| formula | functional | C-H bond length in the transition state (breaking bond) [angstrom] | imaginary frequency of the transition state (magnitude, rigid slab) [cm-1] | Q<sub>ads</sub>^TS (Bader, net) [e] | zero-point vibrational energy correction to the forward reaction barrier [eV] |
|---|---|---|---|---|---|
| Ru(10-11): cyclo[CH(CH<sub>2</sub>CH<sub>3</sub>)CH<sub>2</sub>CH<sub>2</sub>CH<sub>2</sub>CH<sub>2</sub>CH<sub>2</sub>]* → cyclo[C(CH<sub>2</sub>CH<sub>3</sub>)CH<sub>2</sub>CH<sub>2</sub>CH<sub>2</sub>CH<sub>2</sub>CH<sub>2</sub>]* + H* | rev-vdW-DF2 | 1.58 | 898 | -0.12 | -0.16 |
| dissociation of adsorbed CHCHO into adsorbed CCHO and H on Mo(321) | rev-vdW-DF2 | 1.43 | 688 | -1.55 | -0.16 |